K2NaI2Br in Immm by PET-OMat-S (machine-learned potential) -> modulus of rigidity (Hill average) 6.14 GPa, VRH Young's modulus 15.76 GPa, maximum zone-centre phonon frequency ω_max of the modelled cell 128.8 cm⁻¹, Poisson's ratio (Hill) 0.283, polycrystalline P-wave velocity 2.604 km s⁻¹, isotropic aggregate V_S 1.431 km s⁻¹
Al5P3Sb2 in R3m by PBEsol -> modulus of rigidity (Hill average) 36.86 GPa, VRH Young's modulus 93.91 GPa, elastic modulus C11 124.1 GPa, elastic modulus C12 43.11 GPa, elastic modulus C13 37.44 GPa
barium indate in C2/m by PBEsol -> modulus of rigidity (Hill average) 37.27 GPa, VRH Young's modulus 96.47 GPa, Poisson's ratio (Hill) 0.294, polycrystalline P-wave velocity 4.473 km s⁻¹, isotropic aggregate V_S 2.415 km s⁻¹
molybdenum diarsenide in C2/m by PET-OMAD-S (machine-learned potential) -> modulus of rigidity (Hill average) 83.83 GPa, VRH Young's modulus 210.6 GPa, Poisson's ratio (Hill) 0.256, polycrystalline P-wave velocity 5.577 km s⁻¹, isotropic aggregate V_S 3.192 km s⁻¹, Debye temperature (elastic) 414.4 K